Simulation summary

Rh3Zr2Hf (space group Immm, no. 71), -1.5% biaxial strain in the (001) plane; PBEsol; V/N 17.3 Å³/atom
Ba2SbSiAs (space group P21/m); PET-OMat-S (machine-learned potential); V/N 35.8 Å³/atom